rev-vdW-DF2 predicts that MgTaPt2 (P4/mmm) (remark: doubtful: it includes the strain energy of another functional's geometry) has an E_form of -0.73 eV per atom.
PET-OMAD-S (machine-learned potential) gives Ga₄Al₃N₇ (Imm2) an E_form of -0.98 eV per atom.
HSE predicts that Sc₃CoIn₂ (P4/mmm) (remark: doubtful: it includes the strain energy of another functional's geometry) has an E_form of -0.58 eV per atom.
PET-OMat-S (machine-learned potential) gives MnSnNi6 (Fm-3m) an E_form of -0.12 eV per atom.
PET-OMat-S (machine-learned potential) gives Sr₄Ag₂Cu₂Bi₃As (Imm2) an E_form of -0.56 eV per atom.
PET-OMat-S (machine-learned potential) gives HfNiGa (P6̄2m) an E_form of -0.63 eV per atom.
GGA-PBEsol gives Tl₂HgSnTe₄ (I4̄2m) an E_form of -0.21 eV per atom.
DFT-LDA gives Zr₃CoSi₂ (Pnma) (remark: doubtful: it includes the strain energy of another functional's geometry) an E_form of -0.80 eV per atom.
r²SCAN gives SrPb₂B₃P₃O₁₅ (C2) an E_form of -2.54 eV per atom.
r²SCAN gives Sc₃SiSe (P2₁/m) an E_form of -1.09 eV per atom.
HSE gives Tl2SiSe3 (P-1) an E_form of -0.55 eV per atom.
r²SCAN predicts that WNi2Cu (P4/mmm) has an E_form of 0.05 eV per atom.
DFT-LDA gives ZrTi₄Mn (C2/m) (remark: doubtful: it includes the strain energy of another functional's geometry) an E_form of -0.06 eV per atom.
mBEEF predicts that Cs2TiF4Cl2 (C2/m) (remark: doubtful: it includes the strain energy of another functional's geometry) has an E_form of -3.04 eV per atom.
GGA-PBEsol predicts that Ni₂Pt₂AlSi₇ (Fmm2) has an E_form of -0.53 eV per atom.
r²SCAN gives Sr₆AlInO₂ (Fm3̄m) an E_form of -1.38 eV per atom.
rev-vdW-DF2 gives TiTa2Ru5Al2 (P4/mmm) (remark: doubtful: it includes the strain energy of another functional's geometry) an E_form of -0.62 eV per atom.
DFT-LDA predicts that ThNiPb (F-43m) (remark: doubtful: it includes the strain energy of another functional's geometry) has an E_form of -0.51 eV per atom.
DFT-LDA gives 1T-NbTe2 (P-3m1) an E_form of -0.44 eV per atom.
HSE gives Fr₉BiSb₂ (Immm) an E_form of -0.30 eV per atom.
GGA-PBEsol predicts that Ni₈SnAs₂ (P1̄) has an E_form of -0.23 eV per atom.
SOGGA gives LaY₃AgAu (I4/mmm) an E_form of -0.37 eV per atom.
r²SCAN predicts that Be₂Ge₂PAs₃ (C2) has an E_form of -0.27 eV per atom.
PET-OMAD-S (machine-learned potential) predicts that Mg₃Y₃Pt₂Al (P6̄2m) has an E_form of -0.68 eV per atom.